Calculated properties

amorphous In-Ga-Zn-O (In:Ga:Zn = 2:1:3), O atom (neighbours Zn at 1.90 Å (which has 2 O), Zn at 1.96 Å (4 O), Zn at 2.03 Å (5 O), Zn at 2.08 Å (4 O); 2.83 Å from the defect) at an O vacancy (charge 0; the missing O was bonded to 1 In and 2 Zn; nearest metals Zn at 1.2 Å, In at 1.8 Å, Zn at 2.5 Å, Zn at 3.3 Å and Zn at 3.3 Å)
functional: HSE06 ΔSCF on r2SCAN geometries
remark: not checked against measurements; a learned potential made the glass
core-level O 1s binding-energy shift (relative to its element's mean in the defect-free film): 0.17 eV

beta-Ga2O3, Sb substituting for Ga (Sb_Ga), on the Ga site with 6 O neighbours at a mean 2.00 Å, net spin 1 μB at charge +1 and 0 μB at charge 0
functional: DFT-HSE06
remark: one charge is never the lowest (negative U); the host also self-traps holes; such energies were too low in their lab check
vertical emission energy if radiative (hole capture at charge 0): 2.11 eV

bare hexagonal La2O3(0001), O atom (bonded to C, and to 2 La of the surface) of intact adsorbed HCOOH, coverage 0.83 per nm²
functional: r2SCAN+rVV10
remark: at best metastable, as a reacted form is lower; a bond of the surface opens
bond length O-C: 1.34 Å
shortest bond length O-La (to the surface): 2.48 Å
longest bond length O-La (to the surface): 2.54 Å
height above the adsorbate-free surface's top heavy atom: 0.9 Å

sphalerite ZnSe, pair made of a missing Se atom and a missing Zn atom (V_Se–V_Zn), charge -2, atom: Zn with 4 Se at 2.38 to 2.49 Å, 3.9 Å from the defect
functional: PBEsol ΔSCF on r2SCAN geometries
remark: such values missed their lab check, which had only other elements
core-level Zn 2p binding-energy shift (relative to the perfect crystal): -0.76 eV

CoCl2(10-14) with one added CoCl2 unit, reaction Co(hfac)2* → Co(hfac)2(g) at the added Co atom (originally bonded to 4 Cl), 1.49 nm² cell
functional: rev-vdW-DF2//r2SCAN+rVV10
remark: not checked against measurements; another spin state is close in energy
desorption energy of the etch product: 0.93 eV

W (Im-3m), freestanding 4.94 nm thick membrane with (110) surface orientation, made, 22 atomic layers, 300 K, current along [1-1-1]
functional: PBEsol on rescaled r2SCAN geometries
remark: not checked against measurements
ballistic conductance per width (Fermi level shifted by -0.2 eV): 56.9 G₀/nm
ballistic conductance per width (Fermi level shifted by -0.1 eV): 58.4 G₀/nm
ballistic conductance per width (Fermi level shifted by +0.1 eV): 67.9 G₀/nm
ballistic conductance per width (Fermi level shifted by +0.2 eV): 74.2 G₀/nm

amorphous In-Ga-Zn-O (In:Ga:Zn = 1:1:2), O atom (bonded to 2 Ga and 1 Zn; 3.10 Å from the defect) at an O vacancy (charge +2; the missing O was bonded to 4 Zn; nearest metals Zn at 2.2 Å, Zn at 2.5 Å, Zn at 2.6 Å, Ga at 3.3 Å and Ga at 3.6 Å)
functional: DFT-r2SCAN
remark: such values missed their lab check; a learned potential made the glass
quadrupole coupling C_Q of ¹⁷O: 5.41 MHz
field-gradient asymmetry η: 0.06

Al(CH3)Cl* on Al/Rh-terminated RhAl(110) precovered with 5.9 Al(CH3)/nm², 1.01 nm² cell
functional: RPBE//rev-vdW-DF2
remark: the same calculation in rev-vdW-DF2 missed its lab check on clean surfaces
formation energy (against Al(s), CH4(g), HCl(g) and H2(g)): -0.41 eV
change in adsorption energy from the clean surface (positive if weaker): 1.07 eV

interstitial Ni in amorphous LaAlO3, charge +1, Fermi level at mid-gap, mean over cells' lowest sites
functional: HSE06 on r2SCAN geometries
remark: not checked against measurements; a learned potential made the glass
solution energy (against a free Ni atom): -2.95 eV

monolayer H-WTe2 on a polar monolayer of α-In2Se3, 2×2 on √3×√3 cells, rotated by 30°, the polar layer strained to fit, the polar layer's dipole towards H-WTe2, which lies on its fourfold side
functional: optB86b-vdW
remark: not checked against measurements; sensitive to the choice of valence shells
interlayer binding energy: 17.79 meV/Å²
interlayer spacing between the facing atomic planes: 3.570 Å

OH-terminated m-HfO2(-111) (terminal OH: 2.3 nm⁻², bridging OH: 2.3 nm⁻²), O atom (in C6H14O2Ti; bonded to C and Ti) of the adsorbed product of the step O-H* + O-Ti(OiPr)3* → (O)2Ti(OiPr)2* + iPrOH (earlier: Ti(OiPr)4 binds at O-H and loses OiPr as iPrOH), coverage 0.76 per nm²
functional: r2SCAN ΔSCF on r2SCAN+rVV10 geometries
remark: not checked against measurements; the product may have lower forms
core-level O 1s binding-energy shift (relative to O bonded to C and Ti in gaseous Ti(OiPr)4): -0.10 eV
initial-state part of the O 1s shift (relative to O bonded to C and Ti in gaseous Ti(OiPr)4): 0.89 eV
final-state (screening) part of the O 1s shift (relative to O bonded to C and Ti in gaseous Ti(OiPr)4): -0.99 eV

reaction Ni(tmeda)* → Ni* + tmeda* on Si-terminated NiSi2(111) precovered with 5.2 Cl per nm², 1.15 nm² cell, tmeda: tetramethylethylenediamine
functional: harmonic transition-state theory on optB88-vdW//rev-vdW-DF2
remark: the same calculation in rev-vdW-DF2 missed its lab check on clean surfaces' barriers
log10 of the forward rate constant in s⁻¹ (200 °C): 5.7
log10 of the forward rate constant in s⁻¹ (300 °C): 7.1
log10 of the forward rate constant in s⁻¹ (400 °C): 8.1
log10 of the backward rate constant in s⁻¹ (300 °C, per site at unit coverages): 9.3

underdense amorphous InGaZnO4 of density 5.53 g/cm³, O atom (bonded to 1 In and 2 Ga; 3.48 Å from the defect) at interstitial H (charge +1; as a hydroxyl; nearest metals In at 2.5 Å, In at 2.6 Å, Ga at 2.9 Å, In at 3.2 Å and In at 3.5 Å)
functional: LAK on r2SCAN geometries
remark: such values missed their lab check; a learned potential made the glass
quadrupole coupling C_Q of ¹⁷O: 5.08 MHz

aqueous-phase scission of the zirconium–oxygen bond in ZrF3-OZr(OH)3 (a molecular model for ZrO2) by H3PO4, 3 further explicit waters, etchant at 1 mol/L, a path on which the metal first binds the new group
functional: ωB97M-V/SMD//B3LYP-D4
remark: this method missed its lab check; includes the metal's uptake of water; the metal may hold too few waters; forms with a further bridge, which can be much lower, were left out
Gibbs energy of the first transition state relative to the separated reactants (Zr-O forms, 25 °C): -89.6 kJ/mol
Gibbs energy of the second transition state relative to the separated reactants (H transfer, 25 °C): -117.5 kJ/mol
Gibbs energy of the third transition state relative to the separated reactants (Zr-O forms, 25 °C): -115.4 kJ/mol

pristine p(2×2)-reconstructed Ge(100) with buckled dimers, C atom (in C6H18N3Zr; bonded to 3 H and N; C-N 1.47 Å) of the adsorbed product of the step Zr(NMe2)4 → Zr(NMe2)3* + NMe2*, coverage 0.78 per nm²
functional: r2SCAN ΔSCF on r2SCAN+rVV10 geometries
remark: its lab check passed, but had no case like this; the product may have lower forms
core-level C 1s binding energy (from the vacuum level of the adsorbate-free surface, calibrated to one measured line): 290.94 eV

cubic In2O3, Te substituting for O (Te_O), charge +1, spin 1/2, about C1 symmetry, nucleus: O with 4 In at 2.14 to 2.28 Å, 3.36 Å from the atom with the most spin
functional: DFT-HSE06
remark: this charge is never the stable one
isotropic ¹⁷O hyperfine coupling a: -46.3 MHz
axial ¹⁷O hyperfine coupling b (A∥ = a + 2b): -8.73 MHz
quadrupole coupling eQVzz/h of ¹⁷O: -2.15 MHz
field-gradient asymmetry η: 0.54
net spin on the atom (in its Voronoi cell): 0.060 electrons
net s spin on the atom (in its PAW sphere): 0.006 electrons

amorphous In-Ga-Zn oxide (In:Ga:Zn = 3:1:1), In atom (bonded to 5 O; 3.35 Å from the defect) at interstitial H (charge -1; as H on metal; nearest metals In at 1.9 Å, In at 2.0 Å, Zn at 2.7 Å, Ga at 2.9 Å and In at 3.4 Å)
functional: LAK on r2SCAN geometries
remark: such values missed their lab check, which had only other elements; a learned potential made the glass; usually not the lowest form at this charge
quadrupole coupling C_Q of ¹¹⁵In: 153 MHz

bilayer of GaSe-type GaInS2 (S-Ga-In-S from the bottom) on GaSe in AbbA CaaC stacking, sites lettered from the bottom, anions in capitals, strained to a common lattice
functional: DFT (LDA)
remark: not checked against measurements
valence band maximum relative to the vacuum above: -6.163 eV
conduction band minimum relative to the vacuum above: -4.740 eV

AlN(0001), with three F for every four top Al atoms, F atom (bonded to W; F-W 1.83 Å) of intact adsorbed WF6, coverage 1.00 per nm²
functional: HSE06 ΔSCF on r2SCAN+rVV10 geometries
remark: not checked against measurements; the slab has an unscreened polarization field; a bond of the surface opens; less sure, as electrons probably drifted into a level that the hole pulls down
core-level F 1s binding-energy shift (relative to F bonded to W in gaseous WF6): -0.56 eV

bare Ir(111) surface, band of the antisymmetric Ir-C stretch of CH2 bonded to two Ir (one mode per cell) at the reacting site after the step Me* → CH2* + H* (earlier: Me is adsorbed alone), 1.0 nm² cell
functional: r2SCAN+rVV10
remark: other bonds also changed, which the equation doesn't show; the product may have lower forms
mean length of the stretching bonds: 2.071 Å
Cartesian force constant between the bond's two atoms (along the bond): 8.4 eV/Å²

4H-SiC, pair made of S substituting for Si and a missing Si atom (S_Si–V_Si), in the lowest form on its migration path
functional: DFT-PBEsol
remark: a rival form or path lies close; the supercell may bias an open shell's anisotropy; not checked against measurements
lowest principal value of the elastic dipole (positive if it expands the crystal) (charge +1, Fermi level at the valence band top): -30.1 eV
middle principal value of the elastic dipole (positive if it expands the crystal) (charge +1, Fermi level at the valence band top): -8.7 eV
highest principal value of the elastic dipole (positive if it expands the crystal) (charge +1, Fermi level at the valence band top): -0.7 eV

ZrSiO4 (I41/amd), P on Si's site next to a vacancy of Zr, in its lowest form at each charge
functional: DD-r2SCAN
remark: not checked against measurements
lowest principal value of the elastic dipole (positive if it expands the crystal) (charge -1, Fermi level at the valence band top): -5.2 eV
middle principal value of the elastic dipole (positive if it expands the crystal) (charge -1, Fermi level at the valence band top): 6.8 eV
highest principal value of the elastic dipole (positive if it expands the crystal) (charge -1, Fermi level at the valence band top): 11.9 eV

cerium-doped rutile GeO2 (P42/mnm), 2.08% Ge-site substitution, 7.5×10²⁰ cm⁻³, q = 0 dopants in a periodic supercell, undoped-host r2SCAN lattice parameters, site symmetry D2h, scalar-relativistic
functional: TASK on r2SCAN geometries
remark: the same calculation in HSE06 missed its lab check; another form is close in energy, and other methods may prefer it; other states lie between the host-like edges
computed change in the band gap on doping (between the host-like band edges): 0.128 eV

amorphous Cu50Zr50 with one Cu atom replaced by In, mean over sites
functional: DFT-r2SCAN
remark: a learned potential made the glass
Bader charge of In: -0.88 e
Bader volume of In: 22.5 Å³
magnetic moment of In: 0 μB
distance from In to its nearest atom: 2.55 Å

H_i in a-In-Mg-O (In:Mg = 5:1), 145-atom sample no. 5
functional: DFT-HSE06
remark: a learned potential made the glass; the activation energy is too high, to judge by measurements on In-Ga-Zn oxides
long-range migration barrier from the deepest site (charge +1): 0.99 eV

ZnO (P63mc) with Pb on 2.78% of the Zn sites (1.2×10²¹ cm⁻³), periodic array of neutral dopants, at the undoped r2SCAN lattice, no spin-orbit coupling
functional: DFT-r2SCAN
remark: not checked against measurements; the conduction band edge is ill-defined
shift on doping of the lowest level into which the conduction band edge splits: -0.989 eV
spectral weight of the lowest level into which the conduction band edge splits: 40 %
shift on doping of the second-lowest level into which the conduction band edge splits: 0.560 eV
spectral weight of the second-lowest level into which the conduction band edge splits: 56 %

ZnTe (F-43m) with Na on 3.12% of the Zn sites (5.6×10²⁰ cm⁻³), periodic array of neutral dopants, at the undoped r2SCAN+rVV10 lattice, no spin-orbit coupling
functional: LAK on r2SCAN geometries
remark: not checked against measurements
shift of the valence band edge on doping (aligned at the host's cores): 0.070 eV
spectral weight kept by the valence band edge: 95 %
share of the valence band edge on Na: 0.1 %
shift of the conduction band edge on doping (aligned at the host's cores): 0.050 eV
spectral weight kept by the conduction band edge: 90 %
share of the conduction band edge on Na: 0.0 %

SiH3N(CH3)2 adsorbed on Si-terminated IrSi(011) (axes b < a < c) precovered with 3.8 N(CH3)2 per nm², 1.57 nm² cell
functional: RPBE//rev-vdW-DF2
remark: the same calculation in rev-vdW-DF2 missed its lab check on clean surfaces; the layer rearranges into a higher form than its reference, and a lower one may exist; it may split as it lands
adsorption energy (negative if bound): 1.67 eV

gas-phase silylation TaCp(CO)4 + SiH4 → Ta(SiH3)(CO)4 + CpH
functional: ωB97M-V on a saddle from the learned potential OrbMol-v2
remark: not checked against measurements; DFT didn't confirm this saddle
transition-state electronic energy relative to the separated reactants (singlet path): 352.2 kJ/mol

pristine Al(111), surface Al atom (bonded to 6 Al, and to W of the adsorbate; level with the adsorbate-free surface's top heavy atom) beside the adsorbed product of the step WCl4* → WCl3* + Cl* (earlier: WCl5 dissociates at its bond to Cl), coverage 0.91 per nm²
functional: PBEsol ΔSCF on r2SCAN+rVV10 geometries
remark: its lab check passed, but had no case like this; the product may have lower forms
core-level Al 2p3/2 binding energy (from the Fermi level, calibrated to one measured line): 72.50 eV
core-level Al 2p3/2 binding-energy shift (relative to the substrate's own line): -0.14 eV

B4 ZnO, C substituting for O (C_O), net spin 0 μB at charge +6 and 1 μB at charge +5, in a metastable form at charge +6
functional: HISS
remark: one charge is never the lowest (negative U); an unsure charge correction; such values missed their lab check
relaxation energy (charge +6, from the geometry of charge +5): 1.71 eV

GaP:S (F-43m, N_S = 7.7×10²⁰ cm⁻³, 3.12% of P sites), periodic array of neutral dopants, at the undoped r2SCAN lattice, no spin-orbit coupling
functional: DFT-r2SCAN
remark: the same calculation in HSE06 missed its lab check; the sampled k-points may miss some valleys
Fermi level above the valence band edge: 2.076 eV
optical effective mass of the electrons: 0.424 m_e
unscreened plasma energy: 1.58 eV